Simulation summary

Q: What does r²SCAN give for monoclinic Zn₄CoMnGe₃Te₉ in Cm, No. 8?
A: The bulk modulus is 43 GPa.

Q: What does r2SCAN+U+rVV10 give for monoclinic VN₂O₇ in P2₁/c, No. 14?
A: The formation energy is -0.95 eV/atom.